In-Ga-Zn oxide (amorphous, 2:1:2 metal atomic ratio), O atom (bonded to 2 In and 2 Zn; 2.51 Å from the defect) at an O vacancy (charge +2; the missing O was bonded to 1 In, 1 Ga and 1 Zn; nearest metals Zn at 2.3 Å, Ga at 2.7 Å, In at 3.0 Å, In at 3.1 Å and Ga at 3.4 Å)
functional: LAK on r2SCAN geometries
remark: such values missed their lab check; a learned potential made the glass; the sign means little, as η is near 1
¹⁷O QCC (C_Q): -2.08 MHz

bare GaN(10-10), O atom (bonded to H and C; donating an H bond to N) of intact adsorbed acetic acid, coverage 1.01 per nm²
functional: r2SCAN+rVV10
remark: at best metastable, as a reacted form is lower
internuclear distance of the oxygen-hydrogen bond: 0.98 Å
internuclear distance of the oxygen-carbon bond: 1.40 Å
H···acceptor distance of the hydrogen bond donated to N: 1.91 Å
z coordinate relative to the highest non-hydrogen atom of the slab without adsorbate: 1.9 Å

gaseous MoCl3(NCMe)2, name: bis(acetonitrile)trichloromolybdenum
functional: binary-encounter-Bethe (BEB) theory on Hartree-Fock orbitals with an ωB97M-V threshold
remark: not checked against measurements; Hartree-Fock's electronic state may differ from DFT's
total electron ionization cross section at 50 eV: 25.8 Å²
total electron ionization cross section at 70 eV: 27.2 Å²
total electron ionization cross section at 100 eV: 26.3 Å²
total electron ionization cross section at 200 eV: 20.7 Å²
total electron ionization cross section at 500 eV: 12.1 Å²
total electron ionization cross section at 1000 eV: 7.33 Å²

HfZrO4 in Pc, C on O's site, polar orthorhombic phase, Hf and Zr in alternate (001) planes, charge +2, on the O site with 2 Hf at 2.12 to 2.24 Å and 2 Zr at 2.15 to 2.26 Å, atom: O with 1 C at 1.50 Å, 2 Zr at 2.14 to 2.35 Å and 1 Hf at 2.26 Å, 1.5 Å from the defect
functional: r2SCAN
ground-state partial charge on oxygen from Bader analysis: -1.22 e
change in O Bader charge relative to the perfect crystal: 0.10 e

pseudomorphic Pb on bare ZrN(100)
functional: PBEsol
remark: the same calculation in r2SCAN+rVV10 missed its lab check on wetting; the program warned about an electronic state; a layer relaxed to another structure in this method
energy change per atom on transferring metal from its unstrained bulk to monolayer 3: 0.04 eV

dissociation step *CH3CO → *CH3 + *CO on the (111) facet of Ni
functional: r2SCAN+rVV10//rev-vdW-DF2
remark: not checked against measurements
ΔE of reaction with adsorbates at infinite separation: -0.72 eV

HfO2 in P21/c, baddeleyite structure, axes a < b < c, β = 100°, in uniaxial strain normal to (010), lateral lattice held
functional: PBEsol
σ_true (tension, ε = 12%): 20.3 GPa

gas-phase reaction Zn(SiH3)Cl → ZnCl + SiH3
functional: ωB97M-V//PBE0-D3(BJ)
BDE at 298 K: 304.6 kJ/mol
reaction Gibbs energy, Δ_rG, at T = 298 K and p = 1 bar: 259 kJ/mol
reaction Gibbs energy, Δ_rG, at T = 500 K and p = 1 bar: 227 kJ/mol
reaction Gibbs energy, Δ_rG, at T = 700 K and p = 1 bar: 196 kJ/mol

isolated neutral Cd–Hf diatomic system, lowest potential curve found, separated-atom asymptote set to zero
functional: scalar-relativistic MP2
remark: not checked against measurements; lacks spin-orbit coupling, which matters here
interaction energy ΔE_int at 1.1 Å: 159.4 eV
interaction energy ΔE_int at 1.2 Å: 103.8 eV
interaction energy ΔE_int at 1.3 Å: 68.30 eV
interaction energy ΔE_int at 1.4 Å: 45.39 eV
interaction energy ΔE_int at 1.5 Å: 30.52 eV
interaction energy ΔE_int at 1.6 Å: 20.77 eV

amorphous InGaZnO4, Zn atom (bonded to 4 O; 3.67 Å from the defect) at an O vacancy holding one H (charge +1; as H on metal; the missing O was bonded to 2 In and 2 Zn; nearest metals Zn at 1.9 Å, In at 2.0 Å, In at 2.4 Å, Zn at 2.5 Å and Zn at 3.8 Å)
functional: r2SCAN
remark: not checked against measurements; a learned potential made the glass; without the cell's charged background, about 0.2 eV higher per unit of positive charge; with the core hole its sign may differ
initial-state zinc 1s core-electron binding energy minus its mean value in the film without defects: -0.28 eV
initial-state Zn 1s core-level shift (CLS) from the same atom's binding energy in the pristine structure: 0.08 eV

α-cristobalite SiO2(101) with 4.9 single silanols per nm², O atom (in Cl3H2HfO3Si; bonded to Si and Hf) of the adsorbed product of the step Si-O-H* + HfCl4 → Si-O-HfCl3* + HCl (earlier: SiCl4 binds at O-H and loses Cl as HCl, then H2O replaces the grafted group's Cl with OH, releasing HCl (three times)), coverage 0.61 per nm²
functional: r2SCAN ΔSCF on r2SCAN+rVV10 geometries
remark: not checked against measurements; the product may have lower forms
O 1s XPS peak shift in binding energy, referenced to O with 2 bonded H neighbours in H2O vapour: -2.64 eV
initial-state contribution to the oxygen 1s chemical shift from oxygen with 2 bonded hydrogen neighbours in H2O vapour: 0.41 eV
electronic relaxation part of the oxygen 1s XPS shift, referenced to O attached to 2 H in H2O vapour: -3.05 eV

4H-SiC(0001), with one H on each top Si atom, after adsorbing 1.0 O per nm², reaction H2O(g) → O(surface) + H2(g), 0.98 nm² surface cell
functional: RPBE//r2SCAN+rVV10
remark: r2SCAN+rVV10 missed its lab check on metals; on the hexagonally stacked one of this polytype's two terraces
mean energy change of the reaction on going from zero to this coverage: -0.61 eV

an isolated pair of neutral H and Ge atoms, lowest electronic state found, head-on collision, by centre-of-mass energy
functional: scalar-relativistic CCSD(T)
remark: not checked against measurements
classical turning point at 1000 eV: 0.1647 Å
classical turning point at 3000 eV: 0.0843 Å

zinc blende Al0.67Sc0.33N with Ti on 18.8% of the cation sites and compensating vacancies on 6.25% of the cation sites, stress-free, one quasi-random Al20Sc16Ti9N48 cell
functional: r2SCAN+rVV10
cell volume normalised by the number of cation sites: 23.86 Å³

NH2/NH-terminated amorphous Si3N4 (4.3 NH2/nm², 4.3 NH/nm²), reaction [C6H4N3]* + HfCp(NMe2)3 → NMe2* + [C6H4N3]Hf(C5H5)(NMe2)2 (HfCp(NMe2)3 = (cyclopentadienyl)tris(dimethylamido)hafnium) at a full inhibitor layer of benzotriazole (bound by benzotriazole + NH2* → C6H4N3* + NH3; 3.4 per nm²), less one molecule per cell,, 1.16 nm² supercell
functional: r2SCAN+rVV10
remark: one patch of a glass that a learned potential made; the slab has a lower form
shorter reacting Hf-N distance at the transition state: 2.27 Å
longer reacting Hf-N distance at the transition state: 3.28 Å
shorter reacting N-Si distance at the transition state: 1.97 Å
longer reacting N-Si distance at the transition state: 2.47 Å

the reaction Ru(cymene)(tmm)* + O* → Ru(cymene)* + CH2C(CH2)CH2O* on Ru(0001) precovered with 7.5 O per nm², 1.59 nm² cell, cymene: p-cymene, tmm: trimethylenemethane
functional: harmonic transition-state theory on r2SCAN+rVV10//rev-vdW-DF2
remark: the same calculation in rev-vdW-DF2 missed its lab check on clean surfaces' barriers; only an estimate, as no saddle converged; may be too fast, as any rise to the separated fragments isn't counted
log10 of the site-normalized forward rate constant in s⁻¹ at unit coverages, 200 °C: 5.3
log10 of the site-normalized forward rate constant in s⁻¹ at unit coverages, 300 °C: 6.6
log10 of the site-normalized forward rate constant in s⁻¹ at unit coverages, 400 °C: 7.5

(0001)-oriented α-Al2O3 with its surface hydroxylated to 15.3 bridging OH per nm², Zr atom (in C4H12N2Zr; bonded to 2 N, and to 3 O of the surface) of the adsorbed product of the step O-H* + O-Zr(NMe2)3* → (O)2Zr(NMe2)2* + HNMe2 (earlier: Zr(NMe2)4 binds at O-H and loses NMe2 as HNMe2), coverage = 0.73/nm2
functional: PBEsol ΔSCF on r2SCAN+rVV10 geometries
remark: its lab check passed, but had no case like this; its calibration, in a metal, may not carry over; the product may have lower forms; less sure for a transition metal in a compound
Zr 3d5/2 XPS peak position on a binding-energy scale zeroed at the adsorbate-free surface's vacuum level and calibrated with one measured line: 184.58 eV

titanium monosilicide (TiSi) in #62, freestanding nanowire (growth direction [010], diameter 0.56 nm), 6-atom Ti3Si3 repeat unit
functional: r2SCAN
fractional coordination loss 1 − ⟨Z⟩/Z_bulk of the ideal cut (neighbors within 3.08 Å): 46 %
fraction of undercoordinated atoms in the ideal bulk-cut structure: 100 %

indium phosphide (InP) in #216, stretched along [210], otherwise unconstrained
functional: r2SCAN
E_strain at tensile strain ε = 1%: 0.6 meV per atom
E_strain at tensile strain ε = 2.5%: 3.9 meV per atom
E_strain at tensile strain ε = 5%: 15.4 meV per atom
E_strain at tensile strain ε = 7.5%: 34.0 meV per atom
E_strain at tensile strain ε = 10%: 59.1 meV per atom
E_strain at tensile strain ε = 12.5%: 89.9 meV per atom

bond-breaking step that turns adsorbed CH3CH2CH2CH2 into adsorbed CH3CH2CH2CH plus hydrogen adatom on Ni/Si-terminated NiSi(111)
functional: RPBE//rev-vdW-DF2
remark: the barrier may be too low, as DFT didn't follow the whole path
forward barrier E_a,fwd, referenced to the adsorbed reactant: 1.40 eV

monoclinic P21/c HfO2 co-doped with Al (12.5%) and Ta (12.5%) on the cation sublattice, zero stress, one Hf24Al4Ta4O64 special quasirandom structure (SQS)
functional: PBEsol
remark: not checked against measurements
shortest pseudocubic lattice parameter: 5.038 Å
b_pc (a_pc ≤ b_pc ≤ c_pc): 5.074 Å
longest cell edge in the pseudocubic setting: 5.263 Å

amorphous In-Zn mixed oxide with a molar In-to-Zn ratio of 1:1, O atom (bonded to 2 In and 2 Zn; 2.77 Å from the defect) at an O vacancy holding one H (charge -1; as H on metal; the missing O was bonded to 2 In and 1 Zn; nearest metals In at 1.6 Å, In at 1.8 Å, Zn at 2.3 Å, In at 3.2 Å and In at 3.3 Å)
functional: r2SCAN
remark: such values missed their lab check; a learned potential made the glass; the structure isn't a minimum in HSE06; it may ionize in a larger cell; metals trap two of the electrons, and in HSE06 such forms are almost never as stable as charge +1
¹⁷O QCC (C_Q): 2.76 MHz
η_Q: 0.53

SF4 adsorbed on Si(100)-(2×1), with one H on each dimer atom, coverage 0.85 per nm², intact
functional: r2SCAN+rVV10
remark: at best metastable, as a reacted form is lower in r2SCAN+rVV10
net charge of the adsorbed species by Bader partitioning: -0.07 e
vacuum energy level shift on adsorption: 0.15 eV

L12 Ag3In, r²SCAN geometry
functional: LAK + Boltzmann transport with a constant mean free path
remark: the same calculation in r2SCAN missed its lab check
ordinary Hall effect (OHE) coefficient at 295 K (weak field, negative for electrons): -0.053 ×10⁻¹⁰ m³/C